Ba$_2$Si (111) surface (Fm$\bar{3}$m), 9.3 Å thick by r2SCAN => ⟨d$_{NN}$⟩ 3.474 angstrom, film thickness t from the outermost nuclear positions 7.098 angstrom, minimum nearest-neighbour distance 3.464 angstrom